Calculated properties

ordered ZnS0.5Se0.5 in P3m1, #156; r²SCAN; direction-averaged optical dielectric constant: 5.885
Rb2Ni3S4 in Fmmm; PBEsol (remark: doubtful); direction-averaged optical dielectric constant: 7.285; n_∞ (orientational average): 2.699
ordered In0.5Al0.5N in P3m1, #156; PBEsol (remark: doubtful); direction-averaged optical dielectric constant: 6.379; n_∞ (orientational average): 2.526
KNbO3 in P4mm, -0.8% biaxial strain in the (001) plane; PBE; direction-averaged optical dielectric constant: 5.208; n_∞ (orientational average): 2.282; refractive index difference n_e − n_o: -0.345 [expt.: unstrained KNbO3 (Amm2): electronic permittivity = 4.69, refractive index = 2.33 (at 633 nm); unstrained KNbO3 (orthorhombic, Amm2): size of the birefringence = 0.1323 (single crystal, at 1064 nm)]
SrCaTi2O6 (strontium calcium titanium oxide) in I-42m, #121, -3.6% (001) biaxial strain; AM05; direction-averaged optical dielectric constant: 6.392; n_∞ (orientational average): 2.528; refractive index difference n_e − n_o: -0.059
fluorite-type plumbous fluoride, applied [110]–[001] shear of +4.5%; PBEsol; direction-averaged optical dielectric constant: 3.342; n_∞ (orientational average): 1.828 [expt.: unstrained PbF2 (cubic, Fm-3m): refractive index = 1.7415 (single crystal, at 1000 nm); unstrained PbF2 (fluorite, Fm-3m): electronic permittivity = 2.9 (approximate value)]
Ca2F3Cl in R3m; r²SCAN; direction-averaged optical dielectric constant: 2.396; n_∞ (orientational average): 1.548; refractive index difference n_e − n_o: -0.013
ordered Mg0.5Zn0.5Te in P3m1, #156; PBEsol (remark: doubtful); direction-averaged optical dielectric constant: 7.224; n_∞ (orientational average): 2.688
ordered AlAs0.25Sb0.75 in I-42m, #121, -2.4% (001) biaxial strain; PBEsol (remark: doubtful); direction-averaged optical dielectric constant: 11.42; n_∞ (orientational average): 3.380
wurtzite gallium mononitride in P6_3mc, #186, +3% (0001) biaxial strain; PBE+D3; direction-averaged optical dielectric constant: 6.041; n_∞ (orientational average): 2.458 [expt.: unstrained GaN (hexagonal, P63mc): refractive index = 2.33 (at 1240 nm, at 1 eV); unstrained GaN (wurtzite, P63mc): electronic permittivity = 5.47 (300 K)]
α-sodium aluminum dioxide; PBE; direction-averaged optical dielectric constant: 2.972; n_∞ (orientational average): 1.724 [expt.: NaAlO2 (Pna21): refractive index = 1.566 (at 589 nm)]
B2Te5 in I4/m; r2SCAN+D4 (remark: doubtful); direction-averaged optical dielectric constant: 14.08; n_∞ (orientational average): 3.752